First-principles data

| Formula | System | Theory | Remark | Result |
|---|---|---|---|---|
| clean Ru(0001) | reaction RuCpEt(CO)2 → C9H9O2Ru* + H* (by C-H scission; RuCpEt(CO)2 = dicarbonyl(cyclopentadienyl)(ethyl)ruthenium) at a full inhibitor layer of butanethiol (bound by BuSH → C4H9S* + ½ H2; 5.7 per nm²), less one molecule per cell,, supercell area 1.57 nm², p_gas = 10 Pa | transition-state theory on rev-vdW-DF2//r²SCAN+rVV10 | not checked against measurements; an unconfirmed saddle; assumes that the H is carried off; with estimated vibrations | lg(r_net / s⁻¹) per site, competing pathways excluded, T = 150 °C -14.3; lg(r_net / s⁻¹) per site, competing pathways excluded, T = 250 °C -12.1; lg(r_net / s⁻¹) per site, competing pathways excluded, T = 350 °C -10.6 |
| Cl substituting for Si at the (113) twin boundary in C54 TiSi2 | 2.79 solute atoms per nm², with a the shortest axis and c the longest | LAK + Landauer transport | the same calculation in r2SCAN missed its lab check on pure metals' clean boundaries; may not be converged | change in specific resistance relative to the clean grain boundary 0.76 fΩ m²; resistance–area product (RA) 2.42 fΩ m²; mean electron reflectance 59.4 %; ballistic Landauer conductance per unit area 0.2453 ×10¹⁵ S/m² |
| Si(100)-(2×1), with one H on each dimer atom | reaction Ru(tmm)(CO)3 → Ru(tmm)(CO)2* + CO (Ru(tmm)(CO)3 = tricarbonyl(trimethylenemethane)ruthenium) at a full inhibitor layer of butylphosphonic acid (bound by BuPO3H2 + H* → PC4H10O3* + H2; 5.1 per nm²), 1.18 nm² cell, gas at 10 Pa | transition-state theory on optB88-vdW//r²SCAN+rVV10 | not checked against measurements; a surface atom is drawn up, over an unknown barrier; from a constrained structure, not a true saddle; its electronic state is in doubt; other bonds change too; with estimated vibrations | Arrhenius activation energy referenced to the adsorbed state at 250 °C 5.32 eV; log10(k/s⁻¹) from the adsorbed state at 250 °C -36.8; log10 of the fraction of impinging molecules that react at 250 °C -48.6 |
| Co(CH2CHCH2)(CO)* fragmentation step giving Co(CO)* + CH2CHCH2* on a CoSi2(110) slab with an Co/Si mixed termination | - | RPBE//rev-vdW-DF2 | a much lower path may exist | reaction barrier measured from the adsorbed reactant 1.48 eV |
| second transition state in the aqueous cleavage of the Si-F bond of SiH(SiH3)2-F (a cluster model of silicon after a halogen's etch) by water | 3 further explicit waters, in pure water, associative path; at this point: Si-F breaks and 2 H transfers | B3LYP-D4/C-PCM | - | Si–F_LG distance (LG: leaving group) 2.062 Å; modulus of the imaginary frequency ωi 416 cm^-1 |
| amorphous InGaZnO4 (cooled at 3 K/ps) | O atom (bonded to 1 In, 1 Ga and 1 Zn; 2.95 Å from the defect) at interstitial H (charge -1; as H on metal; nearest metals Zn at 1.6 Å, Zn at 1.8 Å, Ga at 2.8 Å, Ga at 3.0 Å and In at 3.1 Å) | DFT (r2SCAN) | not checked against measurements; a learned potential made the glass; usually not the lowest form at this charge; without the cell's charged background, about 0.2 eV higher per unit of positive charge; with the core hole its sign may differ | O 1s binding energy shift without final-state effects, relative to the O average in the defect-free film -0.13 eV; O 1s binding energy shift without final-state effects, relative to the same atom in the absence of the defect -0.17 eV |
| gas-phase reaction RhHBr2 → RhBr + HBr | - | ωB97M-V//PBE0-D3(BJ) | not checked against measurements; unsure, as CCSD(T) disagrees; a ground state's spin is unsure; spin-orbit coupling is treated only roughly | reaction enthalpy at 298 K 102.4 kJ mol⁻¹; ΔG (298 K, 1 bar) 64 kJ mol⁻¹; ΔG (500 K, 1 bar) 37 kJ mol⁻¹; ΔG (700 K, 1 bar) 10 kJ mol⁻¹ |
| fluorine substituting for oxygen in amorphous indium gallium zinc oxide (In:Ga:Zn = 2:1:3) | O site originally coordinated by two Zn (1.88, 1.92 Å) and one In (2.04 Å), Fermi level at the CBM, referenced to ½F2 and ½O2 | hybrid DFT (HSE06) | a learned potential made the glass; not checked against measurements; one site in one model | charged-state formation energy (q = +1) -1.08 eV; charged-state formation energy (q = -1) 0.40 eV |
| Al(C2H5)2F adsorbed on Al-terminated γ-TiAl(110) | - | RPBE//rev-vdW-DF2 | the same calculation in rev-vdW-DF2 missed its lab check | surface binding energy of the adsorbate, Eb (negative if bound) -0.61 eV; reaction energy to form it from solid aluminum and gaseous CH4, HF and H2 1.33 eV |
| perovskite compound SrTiO3 | (110) film at +3% biaxial strain, space group Cc, pseudocubic axes a ≤ b | r²SCAN+rVV10 | not checked against measurements; the cell is polar, so this may be a frozen ferroelectric's response; omits the quantum motion that keeps real SrTiO3 non-polar | ionic contribution to the polarization based on formal charges 26.3 μC cm⁻² |
| hydroxylated wurtzite ZnO(0001) surface with 5.6 OH per nm² in bridge sites | surface Zn atom (bonded to 5 O; 1.2 Å below the adsorbate-free surface's top heavy atom; one of 2 alike) beside reacted EtSH (split into C2H5S (on Zn) and H (on O)), areal coverage of 0.92 per square nanometer | r²SCAN+rVV10 | the slab has an unscreened polarization field; other products may be lower | smallest bond length d(Zn–O) 1.99 Å; longest Zn–O bond length 2.18 Å |
| RuO4 on CH3-covered, Al-terminated RuAl(100) (CH3 coverage 6.5 nm⁻²) | slab cell with a surface area of 1.07 nm² | rev-vdW-DF2 | the surface itself rearranges; the layer rearranges into a higher form than its reference, and a lower one may exist | q_Bader(ads) -5.11 e; Δφ on adsorption -0.16 eV; top harmonic vibrational frequency of the adsorbed species 561 cm^-1 |
| V_O in amorphous In-Ga-O (In:Ga = 1:2 at. ratio) | site-averaged, O coordinated to 2 Ga | DFT (r2SCAN) | a learned potential made the glass; not checked against measurements | energy offset from the mean O site, q = +2 -0.40 eV |
| boron–selenium neutral-atom pair in isolation | lowest electronic state found, relative to the separated-atom limit | scalar-relativistic ωB97M-V | not checked against measurements | interaction energy at a separation of 0.1 Å 11782.1 eV; interaction energy at a separation of 0.125 Å 8150.2 eV; interaction energy at a separation of 0.15 Å 5881.2 eV; interaction energy at a separation of 0.2 Å 3350.3 eV; interaction energy at a separation of 0.25 Å 2106.1 eV; interaction energy at a separation of 0.3 Å 1431.2 eV |
| vacancy-compensated Gd-doped Hf0.5Zr0.5O2 (monoclinic, P21/c) with 6.25% Gd on cation sites and 1.56% vacancies on O sites | epitaxial constraint: polar phase (001), biaxial strain 0%, orientation of lowest energy for this phase, 1 SQS, Hf15Zr15Gd2O63 | r²SCAN+rVV10 | - | volumetric mass density 7.974 g/cm3; ω_eff of the polar phonons 345 cm^-1 |
| amorphous In-Zn mixed oxide with a molar In-to-Zn ratio of 1:5 | O atom (bonded to 4 Zn; to 5 Zn without the defect; 2.54 Å from the defect) at an O vacancy holding one H (charge +1; as H on metal; the missing O was bonded to 4 Zn; nearest metals Zn at 2.0 Å, Zn at 2.1 Å, Zn at 2.2 Å, Zn at 2.6 Å and Zn at 3.6 Å) | DFT (r2SCAN) | such values missed their lab check; a learned potential made the glass; includes a lasting rearrangement of the glass | C_Q(¹⁷O) 5.99 MHz; quadrupole asymmetry parameter η 0.38 |